When the Al-terminated (001) surface of θ-CuAl2 with one first-layer Al atom replaced by Sc is calculated with rev-vdW-DF2 (remark: run without spin, though it may be magnetic), the height h of Sc above the top atoms of the bare surface is 0.17 angstrom, the off-centre displacement of the scandium atom is 0.44 angstrom, the shortest d(Sc–Cu) is 2.70 angstrom, the shortest d(Sc–Al) is 2.88 angstrom, the Sc Bader charge is 1.24 e and the maximum host-atom displacement is 0.77 angstrom.